First-principles data

formula, system, method, remark, result
"fluorinated monoclinic HfO2(001), with 7.6 bridging F per nm²", "surface Hf atom (bonded to 4 O and 2 F, and to Cl of the adsorbate; 1.0 Å below the adsorbate-free surface's top heavy atom) beside intact adsorbed ZrCl4, coverage 0.95 per nm²", PBEsol ΔSCF on r²SCAN+rVV10 geometries, "its lab check passed, but had no case like this; one of several forms of this termination; the surface is metastable, as it has a lower form; its calibration, in a metal, may not carry over; less sure for a transition metal in a compound", binding energy Eb of the hafnium 4f7/2 level with respect to the vacuum level of the surface without adsorbates (calibrated to one measured line) 22.20 eV
"TiN(111), with a full layer of O in the places of the next N, and H on one O in three", "Hf atom (in C11H24HfN3, which has no bond to the surface; bonded to 3 N and 5 C) of reacted HfCp(NMe2)3 (turned into C11H24HfN3 (with H from the slab, with no bond to the surface)), coverage 0.62 per nm²", r²SCAN ΔSCF on r²SCAN+rVV10 geometries, "its lab check passed, but had no case like this; an idealized termination; its calibration, in a metal, may not carry over; other products may be lower; a charge-transfer final state, so the main line may lie higher; less sure for a transition metal in a compound", "Hf 4f7/2 binding energy (referenced to the Fermi level, calibrated to one measured line) 16.65 eV"
Ru(0001) (clean surface), "Hf atom (bonded to 4 O, and to Ru of the surface) of intact adsorbed Hf(OtBu)4, θ = 0.63 nm⁻²", PBEsol ΔSCF on r²SCAN+rVV10 geometries, "its lab check passed, but had no case like this; its calibration, in a metal, may not carry over; less sure for a transition metal in a compound", "Hf 4f7/2 binding energy (referenced to the Fermi level, calibrated to one measured line) 15.12 eV"
α-cristobalite SiO2(101) with a surface NH2 density of 4.9 nm⁻², "Hf atom (bonded to 4 Cl, and to N and O of the surface) of intact adsorbed HfCl4, θ = 0.61 nm⁻²", PBEsol ΔSCF on r²SCAN+rVV10 geometries, "its lab check passed, but had no case like this; one of several forms of this termination; the surface is metastable, as it has a lower form; its calibration, in a metal, may not carry over; less sure for a transition metal in a compound", binding energy Eb of the hafnium 4f7/2 level with respect to the vacuum level of the surface without adsorbates (calibrated to one measured line) 21.41 eV
"bare CoSi2(111), ending in a Si-Co-Si trilayer", "Hf atom (bonded to 3 N and C, and to 3 Co and Si of the surface) of intact adsorbed HfCp(NMe2)3, coverage 0.91 per nm²", r²SCAN ΔSCF on r²SCAN+rVV10 geometries, "its lab check passed, but had no case like this; partly dissociated, with a bond stretched by over 18%; its calibration, in a metal, may not carry over; less sure for a transition metal in a compound", "Hf 4f7/2 binding energy (referenced to the Fermi level, calibrated to one measured line) 15.93 eV"
(0001) face of beta-Si3N4 with surface densities of 6.0 nm⁻² F and 6.0 nm⁻² NH, "Hf atom (bonded to 4 Br, and to F of the surface) of intact adsorbed HfBr4, θ = 0.67 nm⁻²", r²SCAN ΔSCF on r²SCAN+rVV10 geometries, "its lab check passed, but had no case like this; its calibration, in a metal, may not carry over; less sure for a transition metal in a compound", binding energy Eb of the hafnium 4f7/2 level with respect to the vacuum level of the surface without adsorbates (calibrated to one measured line) 22.87 eV
Pt(111) (clean surface), "Hf atom (bonded to 4 Cl, and to 2 Pt of the surface) of intact adsorbed HfCl4, θ = 0.94 nm⁻²", r²SCAN ΔSCF on r²SCAN+rVV10 geometries, "its lab check passed, but had no case like this; its calibration, in a metal, may not carry over; less sure for a transition metal in a compound", "Hf 4f7/2 binding energy (referenced to the Fermi level, calibrated to one measured line) 15.83 eV"
hydroxylated α-Al2O3(0001) surface with 15.3 bridging OH groups per nm², "Hf atom (in Cl2Hf; bonded to 2 Cl, and to 3 O of the surface) of the adsorbed product of the step O-H* + O-HfCl3* → (O)2HfCl2* + HCl (earlier: HfCl4 binds at O-H and loses Cl as HCl), θ = 0.73 nm⁻²", HSE06 ΔSCF on r²SCAN+rVV10 geometries, "its lab check passed, but had no case like this; its calibration, in a metal, may not carry over; the product may have lower forms; less sure for a transition metal in a compound", binding energy Eb of the hafnium 4f7/2 level with respect to the vacuum level of the surface without adsorbates (calibrated to one measured line) 20.68 eV
"bare, unpassivated amorphous InGaZnO4", "Hf atom (in C4H12HfN2; bonded to 2 N, and to 3 O of the surface) of the adsorbed product of the step Hf(NMe2)3* → Hf(NMe2)2* + NMe2* (earlier: Hf(NMe2)4 dissociates at its bond to NMe2), θ = 0.86 nm⁻²", PBEsol ΔSCF on r²SCAN+rVV10 geometries, "its lab check passed, but had no case like this; one small patch, and a learned potential made the glass; its calibration, in a metal, may not carry over; the product may have lower forms; less sure for a transition metal in a compound", binding energy Eb of the hafnium 4f7/2 level with respect to the vacuum level of the surface without adsorbates (calibrated to one measured line) 20.89 eV
Mo(110)-(2×1) with 0.5 ML of O in threefold hollow sites, "Hf atom (in C9H24HfN3; bonded to 3 N, and to 2 O of the surface) of reacted Hf(NEtMe)4 (split into C9H24HfN3 (on Mo and O) and C3H8N (on Mo)), θ = 0.55 nm⁻²", RPBE ΔSCF on r²SCAN+rVV10 geometries, "its lab check passed, but had no case like this; its calibration, in a metal, may not carry over; other products may be lower; less sure for a transition metal in a compound", "Hf 4f7/2 binding energy (referenced to the Fermi level, calibrated to one measured line) 15.47 eV"
"hydroxylated monoclinic (-111) ZrO2 with surface densities of 2.3 × 10¹⁴ cm⁻² terminal OH, 2.3 × 10¹⁴ cm⁻² bridging OH and 2.3 × 10¹⁴ cm⁻² H2O", "Hf atom (in C9H24HfN3; bonded to 3 N, and to 3 O of the surface) of the adsorbed product of the step O-H* + Hf(NEtMe)4 → O-Hf(NEtMe)3* + HNEtMe, θ = 0.75 nm⁻²", PBEsol ΔSCF on r²SCAN+rVV10 geometries, "its lab check passed, but had no case like this; its calibration, in a metal, may not carry over; the product may have lower forms; less sure for a transition metal in a compound", binding energy Eb of the hafnium 4f7/2 level with respect to the vacuum level of the surface without adsorbates (calibrated to one measured line) 20.15 eV
OH-terminated anatase TiO2(001) (4.7 terminal OH nm⁻²), "Hf atom (bonded to 4 F, and to 3 O of the surface) of intact adsorbed HfF4, θ = 0.78 nm⁻²", HSE06 ΔSCF on r²SCAN+rVV10 geometries, "its lab check passed, but had no case like this; the real surface's full reconstruction is left out; its calibration, in a metal, may not carry over; less sure for a transition metal in a compound", binding energy Eb of the hafnium 4f7/2 level with respect to the vacuum level of the surface without adsorbates (calibrated to one measured line) 22.91 eV
"hydroxylated wurtzite ZnO(10-10) with 3.0 terminal OH, 3.0 bridging OH and 3.0 H2O per nm²", "Hf atom (in C9H24HfN3; bonded to 3 N, and to 2 O of the surface) of the adsorbed product of the step O-H* + Hf(NEtMe)4 → O-Hf(NEtMe)3* + HNEtMe, θ = 0.75 nm⁻²", r²SCAN ΔSCF on r²SCAN+rVV10 geometries, "its lab check passed, but had no case like this; its calibration, in a metal, may not carry over; the product may have lower forms; less sure for a transition metal in a compound", binding energy Eb of the hafnium 4f7/2 level with respect to the vacuum level of the surface without adsorbates (calibrated to one measured line) 19.89 eV